r²SCAN run on Co1 Mg1 Sc1 in Cmcm, No. 63 finished: Curie temperature = 521 K, magnetic transition temperature (MFA) = 791 K, asymptotic Curie temperature = 791 K, total magnon bandwidth W_mag = 976 meV
r²SCAN run on Mn2 Sn1 Ti2 in Cmmm, No. 65 finished: Curie temperature = 905 K, magnetic transition temperature (MFA) = 1150 K, asymptotic Curie temperature = 1150 K, total magnon bandwidth W_mag = 449 meV